Simulation summary

[DFT-PBEsol] Ag substituting for Al at the Σ5 (310)[001] symmetric tilt grain boundary in CsCl-type RhAl, one solute atom per 0.84 nm² (remark: not checked against measurements): segregation energy from a substitutional site in bulk RhAl (negative if bound) (most stable site) = -0.53 eV